First-principles data

RbKCaH4 (I4mm), neutral Ca vacancy, 35-atom cell | PBEsol+SOC | total spin magnetic moment of the cell: 2 μ_B | maximum local spin moment: 0.273 μ_B | largest orbital moment magnitude on any atom: 0.000 μ_B
MgCu6Zn6 (P6/mmm), (10-11) surface, 3.8 Å film | DFT (PBEsol) | near-Fermi-level density of states (DOS, window half-width ≈ 0.2 eV): 0.352 states/eV per atom
TaFe4Zn (F-43m), Sc_Ta, 1 out of 4 | hybrid DFT (HSE06) (remark: doubtful) | substitution energy: -0.56 eV
Sr2CuSi (R3m), (11-20) surface, 4.2-Å-thick slab | DFT (r2SCAN) | WF: 2.69 eV
Ga6PSb5 (Pm), neutral Vac_Sb (site 2 of 5), 24-atom cell, μi = μi(pure element) | DFT (r2SCAN) | formation energy: 2.82 eV
Au2CuIn (I4/mmm) | BEEF-vdW | near-Fermi-level density of states (DOS, window half-width ≈ 0.2 eV): 0.277 states/eV per atom | ⟨vF⟩: 13.41 10⁵ m/s
ScCoBN (P4/nmm), (100) surface, 6.6-Å-thick slab | vdW-DF3-opt2 | WF: 4.32 eV
Na2ScAgF6 (R3), neutral F_i, periodic cell with 30 atoms | hybrid DFT (HSE06) | theoretical widest band gap in the vicinity of the Fermi level: 4.729 eV | theoretical HOMO-LUMO gap: 0.061 eV | total spin magnetic moment of the cell: 1 μ_B | maximum local spin moment: 0.463 μ_B
NbMo2 (I4/mmm), (110) surface, 13.4-Å-thick slab | DFT-LDA | WF: 4.70 eV
CoNi2Cu (R-3m), (11-20) surface, 4.9-Å-thick slab | DFT (r2SCAN) | surface formation energy: 2.35 J/m²
V4W5 (C2/m), (001) surface, 13.0-Å-thick slab | HSE12s | WF: 3.44 eV
ZrS2I2 (P-1) | rVV10 (remark: without LO-TO splitting) | highest phonon wavenumber at q = 0 (without LO–TO splitting): 509 cm⁻¹
MgCu5 (R32), (10-10) surface, 7.8-Å-thick slab | BEEF-vdW (remark: doubtful: it includes the strain energy of another functional's geometry) | surface formation energy: 1.30 J/m²
Cu2Al2SeTe3 (C2) | SevenNet-l3i5 (machine-learned potential) | bulk modulus B0: 52 GPa
KPbIrH6 (P3m1), Sn_Ir, 12.5% Sn doping | optB86b-vdW (remark: doubtful) | total spin magnetic moment of the cell: 0.494 μ_B | maximum local spin moment: 0.115 μ_B
BaSrBi4O12 (C2/m) | vdW-DF3-opt1 (remark: doubtful) | directionally averaged hole effective mass (harmonic mean): 4.067 m₀
LuTlPo2 (R-3m), (11-20) surface, 4.4-Å-thick slab | DFT (PBEsol) | ionization potential: 5.16 eV
B2 IrAl, Mo_Ir, 25% Mo doping | DFT (r2SCAN) | unit-cell parameter a: 3.021 Å | mean dopant-site bond length (CN = 8): 2.616 Å | volume change per atom: 2.841 %
TaMo4Si3 (C2/c), neutral Vac_Si (next to 8 Mo and 2 Ta), 32-atom cell, μi = μi(pure element) | PET-OMat-S (machine-learned potential) | formation energy: 3.23 eV
Ga3NAsSb (Imm2), (010) surface, 5.9-Å-thick slab | DFT (r2SCAN) (remark: doubtful) | WF: 4.34 eV
VSiC2 (P3m1), neutral C vacancy (site 1 of 6), 48-atom cell | DFT-LDA | near-Fermi-level density of states (DOS, window half-width ≈ 0.4 eV): 0.410 states/eV per atom
CaMgAuAl (C2/m), (001) surface, 15.1-Å-thick slab | optPBE-vdW | WF: 3.45 eV
Hg4Sn2SiGeAs8 (Amm2) | DFT (r2SCAN) | crystal density: 6.768 g/cc | nearest-neighbor distance averaged over all atoms: 2.511 Å | unit-cell parameter a: 8.340 Å | lattice parameter b: 8.338 Å | lattice constant c: 12.28 Å | mean Si–neighbor distance (4 nearest neighbors): 2.400 Å
BaZnO2 (Pnma), N substituting for O (3-fold site), 1 in 16 | DFT (PBEsol) | total spin magnetic moment of the cell: 1 μ_B | maximum local spin moment: 0.474 μ_B
Cs3RbS2 (P-4m2), Se_S, 1 out of 16 | r2SCAN+rVV10 | substitution energy: 0.03 eV
Cd2ZnHg3S5Te (P1) | DFT (PBEsol) | E_form: -0.39 eV atom⁻¹
Y2NiP (Amm2), (110) surface, 8.3-Å-thick slab | DFT (PBEsol) | theoretical E_gap: 0.00 eV
MgMnRh2 (P4/mmm), neutral Rh_Mg, periodic cell with 32 atoms | DFT (PBEsol) | average outward movement of the atoms coordinating the defect site: -0.009 Å | largest atomic shift in the host crystal: 0.012 Å
Ca3Pd2Ag (P4/mmm) | r2SCAN+SOC | E_form: -0.55 eV atom⁻¹
Cs4Au2AsSb (Amm2), neutral As_Sb, 32-atom cell, μi = μi(pure element) | r2SCAN+SOC (remark: doubtful: it includes the strain energy of another functional's geometry) | formation energy: 0.13 eV
Ta4V3Rh (P4/mmm), Mo substituting for V (site 3 of 3), 1 in 12 | SevenNet-0 (machine-learned potential) | substitution energy: -0.36 eV
PtBr2I2 (C2/m), Ga_Pt, 1 out of 5 | mTASK | theoretical widest band gap in the vicinity of the Fermi level: 1.095 eV | theoretical HOMO-LUMO gap: 0.000 eV